First-principles data

We ran MS0 on Ta₂Ru (I4/mmm) and found that its density of states N(E) averaged over approximately EF ± 0.2 eV is 0.830 states/eV per atom and its ⟨vF⟩ is 4.066 10⁵ m/s. When NbW4TiC6 (P-6m2) is calculated with AM05, the density of states N(E) averaged over approximately EF ± 0.4 eV is 0.429 states/eV per atom, the spin polarisation near the Fermi level is 6.10 % and the highest spin moment of any atom is 0.325 μ_B.